Formula & Symmetry & Theory & Theoretical minimum direct band gap [eV] \\
\hline
RbI3 & Pnma & HSE06 & 2.69 \\
AlCuSeS & Pmc2$_1$, orthorhombic & HSE06 & 2.33 \\
VSrLiS$_4$ & I-4, tetragonal & HSE06 & 1.65 \\
Ba$_3$Sb$_2$O$_3$ & R-3, rhombohedral & HSE06 & 1.73 \\